Calculated properties

| formula | symmetry | case | functional | remark | energy of formation for net charge 0 with the electron chemical potential at the VBM [eV] | formation energy with the Fermi level at midgap [eV] |
|---|---|---|---|---|---|---|
| ordered Ga0.875Al0.125As | F-43m | indium on the aluminum site, an ordered alloy, in the growth that favours it most, with chemical potentials relative to the elements of 0 eV for In and -0.47 eV for Al | r2SCAN with HSE06 band edges | not checked against measurements | 0.17 | 0.17 |